Calculated properties

3C-SiC (space group #216), Ag-for-Si substitution, 3C stacking, S = 1 center with charge -1, roughly C_3v-symmetric
functional: HSE06 hybrid DFT
total spin population on the Ag atoms: 0.34 electrons
total spin population on the C atoms: 1.53 electrons
total spin population on the Si atoms: 0.13 electrons

zincblende SiGe, Ag-for-Si substitution, ordered alloy phase, net charge -2, electron spin 1/2, defect symmetry close to C1
functional: r2SCAN on HSE06 geometries
total spin population on the Ag atoms: 0.15 electrons
total spin population on the Ge atoms: 0.58 electrons
total spin population on the Si atoms: 0.28 electrons